compound, space group, case, functional, remark, ΔEf [eV]
ordered PdGa0.25Al0.75, "R3, No. 146", "neutral nitrogen interstitial, 32-atom supercell, referenced to the pure elements", vdW-DF3-opt2, doubtful: it includes the strain energy of another functional's geometry, 1.86